DFT results

Formula	Space group	Theory	Total magnetic moment per atom [μB per atom]
Zr2Nb6C7	Fm-3m	r²SCAN	0.00
RbCsS3	Cmc21	r2SCAN+rVV10	0.00
CdMg5S6	P3m1	r2SCANh	0.00
Li6NH3	R-3	GGA-PBE	0.00